Calculated properties

r2SCAN+rVV10 run on clean RuAl(110) slab, surface Al atom (bonded to 6 Ru and 2 Al, and to O of the adsorbate; level with the adsorbate-free surface's top heavy atom) beside reacted MoO2Cl2 (split into Cl2MoO (on Al and Ru) and O (on Al and Ru)), surface coverage 1.00 nm⁻² (remark: other products may be lower) finished: d_min(Al–Ru) = 2.47 Å, longest Al-Ru bond distance = 2.82 Å, min. Al-Al bond distance = 2.86 Å, Al-Al bond length (max) = 2.94 Å, length of the Al-O bond to the adsorbed species = 1.80 Å